Simulation summary

According to r2SCAN on r2SCAN+rVV10 geometries, a C atom (bonded to H, 2 C and Zr; one of 5 alike) of intact adsorbed ZrCp(NMe2)3 on adsorbate-free Ge(100) with buckled Ge-Ge dimers in a p(2×2) arrangement (coverage 0.78 per nm²) has a ground-state partial charge on C from Bader analysis of -0.14 e and a highest minus lowest initial-state C 1s core-level shift (CLS) among like atoms of 0.19 eV. At the r2SCAN+rVV10 level, a wurtzite Al$_{0.67}$Sc$_{0.33}$N(0001) capacitor with short-circuited Pt(111) electrodes (8 cation planes thick, ordered alloy with zigzag chains of the rarer cation, fcc Pt strained to fit the film, abrupt single-domain model, with Ti in place of the metal of the electrode's first plane at its top interface, polarized away from the top interface) (remark: not checked against measurements; an electrode reconstructed) shows an n-type barrier-height shift at the top interface compared with the unmodified one of -1.33 eV. At the r2SCAN+rVV10//rev-vdW-DF2 level, SiH3SiH2SiH2 adsorbed on Ni/Si-terminated NiSi(111) precovered with 1.9 acac per nm² (1.54 nm² cell, acac: acetylacetonate) (remark: the same calculation in rev-vdW-DF2 missed its lab check on clean surfaces) shows an E$_{form}$ using SiH$_4$ gas and H$_2$ gas as references of -1.05 eV. At the r2SCAN+rVV10 level, a gain peak (mostly the antisymmetric N-C stretch of CH3 bonded to N) in the infrared difference spectrum (after less before, reacting groups only, field normal to the surface, 20 cm-1 line width) of the step O-Mo(NMe2)3* → O-MoH(NMe2)2* + MeN=CH2 (earlier: Mo(NMe2)4 binds at O-H and loses NMe2 as HNMe2) on alpha-cristobalite SiO$_2$ (101) surface carrying 4.9 × 10¹⁴ single silanols/cm² (1.6 nm² cell) (remark: such values missed their lab check in r2SCAN+rVV10; the product may have lower forms) shows a harmonic frequency of 1183 1/cm. At the r2SCAN+rVV10 level, a bilayer of GaSe-type GaInSe2 (Se-Ga-In-Se from the bottom) on SnSe2 in AbC CbbC stacking (sites lettered from the bottom, anions in capitals, strained to a common lattice) (remark: not checked against measurements) shows an energy relative to AbC AccA stacking of 78.36 meV per unit cell, a vertical distance between the nearest atomic planes of adjacent layers of 3.907 Å and a potential step ΔV (upper minus lower vacuum) of -228.9 mV. At the rev-vdW-DF2 level, the reaction SiH4* → SiH3* + H* on Si-terminated NiSi2(111) precovered with 7.8 Cl per nm² (1.15 nm² cell) (remark: the surface itself rearranges; the layer rearranges into a higher form than its reference, and a lower one may exist) shows a stretched Si-H bond length in the TS geometry (bond breaking) of 1.81 Å, a magnitude of the TS imaginary frequency with the slab atoms held fixed of 718 1/cm, a q$_{Bader}$(ads) at the TS of -0.10 e and a ZPVE correction to the forward barrier height of -0.05 eV. At the DD-PBE0 on r2SCAN geometries level, an extra Fe atom in FSG dielectric (SiOF) (7% F) (charge +3, Fermi level at mid-gap, mean over cells' lowest sites) (remark: not checked against measurements; the glass is a bond-switching model) shows an insertion energy relative to an isolated Fe atom of 2.90 eV. According to LAK on r2SCAN geometries, a Zn atom (neighbours O at 1.92, 1.95 and 2.00 Å; H at 1.63 Å; nearest metal Zn at 2.64 Å; 1.63 Å from the defect) at interstitial H (charge -1; as H on metal; nearest metals Zn at 1.6 Å, Zn at 1.7 Å, Zn at 2.9 Å, Zn at 3.2 Å and Zn at 3.2 Å) in amorphous In-Zn mixed oxide with a molar In-to-Zn ratio of 1:5 (remark: such values missed their lab check; a learned potential made the glass; usually not the lowest form at this charge; includes a lasting rearrangement of the glass) has a C_Q (e²qQ/h) of ⁶⁷Zn of 13.0 MHz and an asymmetry parameter η of the electric field gradient tensor of 0.78. According to rev-vdW-DF2, the reaction HI* → H* + I* on Mo(110) precovered with 4.5 N(CH3)2 per nm² (1.12 nm² cell) (remark: this method missed its lab check on clean surfaces' barriers; the layer rearranges into a higher form than its reference, and a lower one may exist; the saddle is mainly another motion than the bond's breaking) has an E$_a$ from the adsorbed reactant of 0.26 eV and an E$_{TS}$ − E(separately adsorbed products) of 2.65 eV. At the PBEsol level, the band of the antisymmetric W-F stretch of F bonded to Ru and W (one mode per cell) at the reacting site after the step WF6 → WF5* + F* on p(2×2)-O on Ru(0001) at a quarter monolayer in hcp hollows (1.0 nm² cell) (remark: not checked against measurements; the product may have lower forms) shows an out-of-plane IR intensity per cell of 1.1 km/mol. At the r2SCAN level, an additional nickel atom in the amorphous Ni$_{55}$W$_{45}$ matrix (relaxed from the largest voids, mean over sites) (remark: not checked against measurements; a learned potential made the glass; a lower path may be missing) shows a solution energy at the saddle point of the lowest-barrier hop, relative to bulk Ni of 1.84 eV. At the HSE06 level, an O-decorated As vacancy near the Al$_2$O$_3$ interface on the As-terminated GaAs(001) surface (0.7 Å into the GaAs from interface 1, the upper As-terminated (001) face of GaAs against Al2O3) (remark: one site in one model) shows a net spin magnetic moment in charge state +1 of 0.00 Bohr magnetons, a length of the shortest bond formed by the O atom, with Al, charge state +1 of 1.703 Å and a Q(O) from IAO analysis, charge state +1 of -0.95 e.